Simulation summary

r2SCAN run on LiFeCl4 [I-4] finished: hole effective mass mh* harmonically averaged over directions = 2.001 m_e, largest local magnetic moment (spin contribution) = 3.906 μ_B
PBEsol run on Ni2CoNaO6 [C2/m, no. 12] (remark: doubtful) finished: hole effective mass mh* harmonically averaged over directions = 6.388 m_e
r2SCAN+D3(BJ)-ATM run on Sn2Cd3MgO8 [Pm, no. 6] (remark: doubtful) finished: hole effective mass mh* harmonically averaged over directions = 2.606 m_e
PBEsol run on BiLuO3 [Pnma, no. 62] finished: hole effective mass mh* harmonically averaged over directions = 1.526 m_e, shear modulus (VRH average) = 62.84 GPa, E_Hill = 163.7 GPa, Poisson's ratio (Voigt–Reuss–Hill average) = 0.302, polycrystalline longitudinal elastic wave velocity vl = 4.685 km s⁻¹
PBEsol run on AlGaSc2O6 [R-3, no. 148] finished: hole effective mass mh* harmonically averaged over directions = 1.175 m_e, shear modulus (VRH average) = 86.23 GPa, E_Hill = 219.8 GPa, elastic constant C11 = 357.2 GPa, elastic constant C12 = 167.3 GPa, elastic constant C13 = 72.52 GPa
r2SCAN run on Zn2Cu4SiGeSe8 [Amm2, no. 38] (remark: doubtful: the gap is so narrow that the bands may be inverted) finished: hole effective mass mh* harmonically averaged over directions = 0.189 m_e
GAM run on GaInSe3 [P21/m, no. 11], 2D sheet, 3 layers thick finished: hole effective mass mh* harmonically averaged over directions = 0.496 m_e
N12 run on TiZrMg2O6 [R3, no. 146] (remark: doubtful) finished: hole effective mass mh* harmonically averaged over directions = 2.292 m_e
vdW-DF2 run on Al7P4As3 [R3, no. 146] finished: hole effective mass mh* harmonically averaged over directions = 0.292 m_e
PBEsol run on YInGa2Al2N6 [C2] finished: hole effective mass mh* harmonically averaged over directions = 1.194 m_e, shear modulus (VRH average) = 63.22 GPa, E_Hill = 168.2 GPa, highest phonon frequency at q = 0 for the cell used in the calculation = 690.0 cm^-1, ΔH_mix relative to InGaAlN3 (Imm2) and YGaAlN3 (Imm2) = -13.26 meV atom⁻¹, Poisson's ratio (Voigt–Reuss–Hill average) = 0.330
HSE06 run on Sr2SbAsO6 [C2/m] (remark: doubtful) finished: hole effective mass mh* harmonically averaged over directions = 0.689 m_e
TM run on CrSeI [P21/m, no. 11], 2D sheet, 2 layers thick (remark: doubtful) finished: hole effective mass mh* harmonically averaged over directions = 2.140 m_e
HSE06 run on BaLi2SiSTe2Se [Cm, no. 8] finished: hole effective mass mh* harmonically averaged over directions = 0.647 m_e
r2SCAN run on AgCu2Fr3Sb2 [C2/m, no. 12] finished: hole effective mass mh* harmonically averaged over directions = 0.807 m_e, shear modulus (VRH average) = 5.56 GPa, E_Hill = 15.09 GPa, Poisson's ratio (Voigt–Reuss–Hill average) = 0.356, polycrystalline longitudinal elastic wave velocity vl = 1.985 km s⁻¹, polycrystalline shear wave velocity = 0.938 km s⁻¹
PBEsol run on Rb2CaZn2Se3S [Cm] (remark: doubtful) finished: hole effective mass mh* harmonically averaged over directions = 0.733 m_e
r2SCAN+D3(BJ) run on InSb3Se2Te4 [Pm] (remark: doubtful) finished: hole effective mass mh* harmonically averaged over directions = 0.235 m_e
r2SCAN run on Al2Ga2BAs5 [R3m, no. 160] finished: hole effective mass mh* harmonically averaged over directions = 0.150 m_e
r2SCAN run on Sn3O4 [Pbam, no. 55] finished: hole effective mass mh* harmonically averaged over directions = 0.737 m_e, median optical excitation energy = 5.800 eV
PBEsol run on Ga2BAs2Sb [Imm2, no. 44] finished: hole effective mass mh* harmonically averaged over directions = 0.119 m_e, shear modulus (VRH average) = 52.79 GPa, E_Hill = 129.3 GPa, Poisson's ratio (Voigt–Reuss–Hill average) = 0.225, empirically estimated Vickers hardness = 7.971 GPa
r2SCAN-L run on InGeO3 [P-31m, no. 162] finished: hole effective mass mh* harmonically averaged over directions = 0.906 m_e
r2SCAN run on Zn4Si3GeO12 [P-1, no. 2] finished: hole effective mass mh* harmonically averaged over directions = 2.182 m_e, ΔH_mix relative to ZnGeO3 (Pnma) and ZnSiO3 (Pnma) = 5.767 meV atom⁻¹
SCAN+rVV10 run on Gd2Ge2O7 [C2/m, no. 12] (remark: doubtful) finished: hole effective mass mh* harmonically averaged over directions = 2.160 m_e
SG4 run on SnTeS4 [C2/m, no. 12], 2D sheet, 5 layers thick finished: hole effective mass mh* harmonically averaged over directions = 0.493 m_e
r2SCAN+SOC run on AlGa4P3Sb2 [Cm, no. 8] finished: hole effective mass mh* harmonically averaged over directions = 0.177 m_e